compound  system  method  remark  quadrupole coupling C_Q of ¹⁷O [MHz]
InGaZnO4 (amorphous)  O atom (bonded to 2 In and 2 Ga; 3.98 Å from the defect) at interstitial H (charge -1; as H on metal; nearest metals Ga at 1.8 Å, In at 2.0 Å, Ga at 2.9 Å, In at 2.9 Å and In at 3.0 Å)  LAK on r2SCAN geometries  such values missed their lab check; a learned potential made the glass; usually not the lowest form at this charge; the sign means little, as η is near 1  2.44